Calculated properties

| Formula | Space group | Case | Method | Result |
|---|---|---|---|---|
| Fe2Si | P-3m1 | - | PBEsol | mean density of states in a window of roughly ±0.4 eV centred on EF 0.673 states/eV per atom; spin polarization near the Fermi level 22.94 %; maximum atom-resolved spin moment 2.551 Bohr magnetons |
| TaWSSe3 | P-3m1 | P substituting for Se (site 2 of 3), 1 in 18 | r²SCAN | mean density of states in a window of roughly ±0.4 eV centred on EF 0.314 states/eV per atom |
| μ-Nb6Ni7 | - | - | PBEsol | mean density of states in a window of roughly ±0.4 eV centred on EF 1.110 states/eV per atom |
| Nb5Si3 | P6_3/mcm | substitutional Sb on the Nb site (8-fold site), 1 out of 20 | LDA (VWN) | mean density of states in a window of roughly ±0.4 eV centred on EF 0.722 states/eV per atom |
| Cu2ZnGaTe4 | I-42m | substitutional Fe on the Zn site, 1 out of 4 | r²SCAN+rVV10 | mean density of states in a window of roughly ±0.4 eV centred on EF 0.410 states/eV per atom; spin polarization near the Fermi level 5.62 %; total spin moment per cell 3.688 Bohr magnetons; maximum atom-resolved spin moment 3.485 Bohr magnetons |
| UB12 | Fm-3m | - | HSE06 | mean density of states in a window of roughly ±0.4 eV centred on EF 0.188 states/eV per atom |
| Ni2AgIn | P-3m1 | substitutional Ge on the In site (6-fold site), 1 out of 9 | PBEsol | mean density of states in a window of roughly ±0.4 eV centred on EF 0.831 states/eV per atom |
| VTa4NbC6 | P3m1 | - | HSEsol | mean density of states in a window of roughly ±0.4 eV centred on EF 0.278 states/eV per atom |
| LaCoC2 | Amm2 | substitutional Rh on the Co site, 1 out of 8 | HISS | mean density of states in a window of roughly ±0.4 eV centred on EF 0.069 states/eV per atom |
| Ca2PtSi | R3m | neutral Si vacancy, 28-atom cell | r²SCAN | mean density of states in a window of roughly ±0.4 eV centred on EF 0.613 states/eV per atom |
| GaFe3N4 | P-43m | - | AM05 | mean density of states in a window of roughly ±0.4 eV centred on EF 0.665 states/eV per atom |
| L12 TiPd3 | - | - | r²SCAN+SOC | mean density of states in a window of roughly ±0.4 eV centred on EF 0.773 states/eV per atom |